First-principles data

At the PBEsol level, ScAu4Al [F-43m] shows a lowest Γ-point phonon frequency excluding acoustic modes (imaginary reported as negative) of -66.48 cm-1.

According to HSE06, AgPdH3 [P63/mmc, no. 194] has a bulk modulus of 69 GPa.

At the r2SCAN level, C3Si7 [I-4m2, no. 119] shows a ΔE_f of 0.78 eV/atom.

According to HSE06, TiNb5 [Cmmm, no. 65] (P = 10 GPa) has a mean density of states in a window of roughly ±0.2 eV centred on E_F of 1.059 states/eV per atom.

At the PBEsol level, HfZrMoRh [P4mm, no. 99] (remark: without LO-TO splitting) shows a highest optical phonon frequency at Γ of 217 cm-1.

At the mBJ level, CdHgZnTe3 [P3m1, no. 156] shows a m_e* of 0.10 m_0.

According to PBEsol+SOC, SrIrCuZn [R3m] has a mean density of states in a window of roughly ±0.2 eV centred on E_F of 0.443 states/eV per atom.

According to SevenNet-0 (machine-learned potential), Ba3Pb3Sr2Ta4O18 [P-6, no. 174] has a ΔE_f of -2.64 eV/atom.